Simulation summary

Q: What does r2SCAN ΔSCF give for an O atom (neighbours Ga at 1.88 Å (which has 4 O), Ga at 1.91 Å (4 O), Zn at 2.06 Å (4 O), Zn at 2.40 Å (4 O); 2.29 Å from the defect) at an O vacancy (charge 0; the missing O was bonded to 1 In, 1 Ga and 1 Zn; nearest metals Zn at 2.2 Å, In at 2.2 Å, Ga at 2.6 Å, Zn at 3.2 Å and Zn at 3.3 Å) in amorphous InGaZnO4 with a low mass density of 5.53 g cm⁻³ (remark: not checked against measurements; a learned potential made the glass; it may ionize in a larger cell)?
A: The oxygen 1s core-level binding energy minus its mean value in the film without defects is 1.25 eV.

Q: What does transition-state theory on HSE06-D3(BJ)//r2SCAN+rVV10 give for the etch step H2O2(g) → H2O (near the surface, with no covalent bond to it) + O (on a further Si and a further Si), with the surface's Si-Si parted (the first reaction of H2O2 near the Si-Ge back bond of (*Ge)2(*SiH)SiH; Ge in place of two of the site's Si neighbours) on (2×1)-reconstructed Si(100) carrying one H on every dimer atom (1.18 nm² cell) (remark: r2SCAN+rVV10 missed its lab check on barriers; another bond may react more easily)?
A: The log10 of the reaction rate per free site (s⁻¹) from the gas at 1 Torr and 25 °C is -13.3, the log10 of the reaction rate per free site (s⁻¹) from the gas at 1 Torr and 250 °C is -6.7, the log10 of the reaction rate per free site (s⁻¹) from the gas at 1 Torr and 600 °C is -3.0, the log10(k/s⁻¹) from the adsorbed state at 25 °C is -7.0, the log10(k/s⁻¹) from the adsorbed state at 250 °C is 1.0 and the log10(k/s⁻¹) from the adsorbed state at 600 °C is 5.3.

Task: estimate the rev-vdW-DF2//r2SCAN+rVV10 result for the reaction Ru(dmbd)(CO)3 → Ru(dmbd)(CO)2* + CO (Ru(dmbd)(CO)3 = tricarbonyl(2,3-dimethylbutadiene)ruthenium) at a full inhibitor layer of trimethoxy(propyl)silane (bound by Si(nPr)(OMe)3 + H* → SiC5H13O2* + CH4O; 2.8 per nm²), less one molecule per cell, on amorphous SiO2 with 4.1 OH/nm² (1.45 nm² cell) (remark: not checked against measurements; a spectator ligand has slipped on or left its metal; one patch of a glass that a learned potential made; the separated products may be too high; the slab has a lower form).
Answer: reaction energy from the separated reactants to the separated products 2.04 eV

Q: What does r2SCAN+rVV10 give for the reaction [CH3S]* + Hf(NMe2)4 → NMe2* + [CH3S]Hf(NMe2)3 (Hf(NMe2)4 = tetrakis(dimethylamido)hafnium) at a full inhibitor layer of methanethiol (bound by MeSH + OH* → CH3S* + H2O; 3.3 per nm²), less one molecule per cell, on amorphous HfO2 with 6.7 OH/nm² (1.19 nm² cell) (remark: not checked against measurements; from a constrained structure, not a true saddle; one patch of a glass that a learned potential made; the products lie above the transition state)?
A: The energy of the transition state with respect to the separated reactants is -0.66 eV.

Task: estimate the HISS + one-dimensional multiphonon theory with HSE06 coupling result for V_Ga in monoclinic Ga2O3 (on the Ga site with 4 O neighbours at a mean 1.84 Å, net spin 1 μB at charge 0 and 2 μB at charge -1, in a metastable form at charge 0) (remark: one charge is never the lowest (negative U); may be a broken-symmetry spin state; the host also self-traps holes; from an extrapolated curve; other routes probably dominate; such values missed their lab check badly, and real capture can be far faster).
Answer: hole capture cross-section σp at 300 K via direct multiphonon emission, defect charge q = -1 before capture 5.3e-15 cm²

Task: estimate the r2SCAN ΔSCF on r2SCAN+rVV10 geometries result for a Cr atom (bonded to 6 C) of intact adsorbed Cr(CO)6 on bare (110) face of NiAl (coverage 1.08 per nm²) (remark: its lab check passed, but had no case like this; its calibration, in a metal, may not carry over; at best metastable, as a reacted form is lower; less sure for a transition metal in a compound).
Answer: chromium 2p3/2 electron binding energy below the Fermi level after calibration against a single experimental peak 574.94 eV

Task: estimate the optB88-vdW//rev-vdW-DF2 result for the reaction CH4* → CH3* + H* on Ru(10-15) (remark: the same calculation in rev-vdW-DF2 missed its lab check).
Answer: intrinsic activation energy of the surface step, from the adsorbed reactant 0.57 eV and transition-state level on the energy profile, with the gas-phase reactant as zero 0.27 eV

Task: estimate the r2SCAN + Boltzmann transport result for bcc Mo(110) surface with one F adatom per surface cell (112 Å² surface cell) (remark: this method missed its lab check).
Answer: drift-momentum loss fraction 1 − p on electron scattering (specular = 0) 0.271, surface-scattering contribution to the resistivity–thickness product per surface, thick-film limit, averaged over current directions 2.86 μΩ cm nm, thickness-normalised excess resistivity Δρ·d for one surface of a thick film, current in the [001] direction 3.19 μΩ cm nm, thickness-normalised excess resistivity Δρ·d for one surface of a thick film, current in the [1-10] direction 2.52 μΩ cm nm, diffuse scattering cross section per defect 18.5 Å² and increase in ρt over the clean surface, normalized to 1 defect per nm² 1.95 μΩ cm nm